Calculated properties

1. a-InGaZnO4 at a low density of 5.24 g/cm³, O atom (bonded to 1 In and 2 Ga; 2.84 Å from the defect) at an O vacancy (charge 0; the missing O was bonded to 2 Ga and 2 Zn; nearest metals Ga at 1.5 Å, Ga at 1.6 Å, Zn at 2.5 Å, Zn at 3.3 Å and Zn at 3.6 Å): LAK on r2SCAN geometries (remark: such values missed their lab check; a learned potential made the glass) C_Q (e²qQ/h) of ¹⁷O 4.49 MHz
2. amorphous Ga2O3, O atom (bonded to 3 Ga at 1.85 to 1.97 Å), no defects, quench #3: HSE06 on r2SCAN geometries (remark: such values missed their lab check; a learned potential made the glass) C_Q (e²qQ/h) of ¹⁷O 6.13 MHz
3. amorphous phase of In-Ga-Zn-O with 1:1:4 cation stoichiometry, O atom (bonded to 1 In and 3 Zn at 1.96 to 2.27 Å), no defects, quench #3: LAK on r2SCAN geometries (remark: such values missed their lab check; a learned potential made the glass; the sign means little, as η is near 1) C_Q (e²qQ/h) of ¹⁷O -2.61 MHz
4. amorphous phase of In-Ga-Zn-O with 4:2:3 cation stoichiometry, O atom (bonded to 1 In, 1 Ga and 1 Zn; 3.42 Å from the defect) at interstitial H (charge +1; as a hydroxyl; nearest metals Zn at 2.3 Å, Zn at 2.6 Å, Zn at 2.7 Å, In at 2.8 Å and In at 2.8 Å): LAK on r2SCAN geometries (remark: such values missed their lab check; a learned potential made the glass) C_Q (e²qQ/h) of ¹⁷O 4.75 MHz